Within HSE06 hybrid DFT, the (H_i–Mg_Hf) defect complex in HfO2 (Pca2_1) (charge 0, spin 1/2, about C1 symmetry, nucleus: O with 1 Mg at 2.10 Å and 2 Hf at 2.24 to 2.27 Å, with the most spin) (remark: this charge is never the stable one; the electron may be partly the host's own) is found to have an a_iso(¹⁷O) of -47.4 MHz, an anisotropic part b of the ¹⁷O hyperfine interaction (A∥ = a_iso + 2b) of -126 MHz, an e²qQ/h for ¹⁷O of -14.4 MHz, an asymmetry parameter of the electric-field-gradient (EFG) tensor of 0.06, a net unpaired spin inside the atomic Voronoi polyhedron of 0.849 electrons and a s-orbital spin population in the atom's PAW sphere of 0.012 electrons.
Cl on O's site next to Nb on Zr's site in monoclinic ZrO2 (P21/c) (charge +1, spin 1/2, on the O site with 3 Zr at a mean 2.09 Å, about C1 symmetry, nucleus: O with 1 Nb at 2.03 Å and 3 Zr at 2.16 to 2.29 Å, 2.03 Å from the atom with the most spin) was studied in r2SCAN on HSE06 geometries (remark: in a test radical the isotropic part was over 25% off the all-electron value), where its a_iso(¹⁷O) equals -6.07 MHz and its anisotropic part b of the ¹⁷O hyperfine interaction (A∥ = a_iso + 2b) equals -7.98 MHz.
Within r2SCAN on HSE06 geometries, the (Cu_i–N_O) defect complex in α-Al2O3 (charge -1, spin 1/2, about C1 symmetry, nucleus: O with 4 Al at 1.85 to 2.08 Å, 2.08 Å from the atom with the most spin) (remark: this charge is never the stable one; in a test radical the isotropic part was over 25% off the all-electron value) is found to have an a_iso(¹⁷O) of -173 MHz and an anisotropic part b of the ¹⁷O hyperfine interaction (A∥ = a_iso + 2b) of -14.3 MHz.
Within HSE06 hybrid DFT, the (N_O–N_O) defect complex in MgO (Fm-3m) (charge +1, spin 1/2, about D2h symmetry, nucleus: O with 6 Mg at 2.05 to 2.19 Å, 2.78 Å from the atom with the most spin, mean of 4 alike) (remark: this charge is never the stable one) is found to have an a_iso(¹⁷O) of 3.16 MHz, an anisotropic part b of the ¹⁷O hyperfine interaction (A∥ = a_iso + 2b) of -1.69 MHz, a net unpaired spin inside the atomic Voronoi polyhedron of 0.008 electrons and a Np↑ − Np↓ in the atom's PAW sphere of 0.006 electrons.